With DFT-r2SCAN, we obtain for AlNi4Mn (C2/m) an average Bader charge of Mn of 0.50 e, an average Bader charge of Ni of -0.60 e and an average Bader charge of Al of 1.91 e.
Calculations on In2Rb2Sb2O (C2/m) with r2SCAN+rVV10 yield an average Bader charge of Rb of 0.78 e, an average Bader charge of In of 0.77 e, an average Bader charge of Sb of -0.87 e and an average Bader charge of O of -1.34 e.
With DFT-r2SCAN, we obtain for K2NaInH6 (Fm-3m) an average Bader charge of K of 0.82 e, an average Bader charge of Na of 0.82 e, an average Bader charge of In of 1.21 e and an average Bader charge of H of -0.61 e.
With r2SCAN+rVV10, we obtain for PdNbTe5 (Pnma) an average Bader charge of Pd of -0.20 e, an average Bader charge of Nb of 1.29 e and an average Bader charge of Te of -0.22 e.